Calculated properties

Task: estimate the r2SCAN result for ErCoC (space group P4_2/mmc) (remark: doubtful).
Answer: volume 15 Å³/atom

Task: estimate the revTPSS result for CdZr2Mo (space group P4/mmm).
Answer: volume 20 Å³/atom